Computed values

InP(110) slab with 2.0 HF per nm² adsorbed on its originally bare surface, A = 1.47 nm² per surface cell
functional: r²SCAN+rVV10
remark: a rebuilt layer, which a real surface needn't reach; from a provisional projection
H-P ICOHP (avg.), added H attached to 1 P: -6.49 eV
average H–P ICOBI of added H atoms coordinated to 1 P: 0.97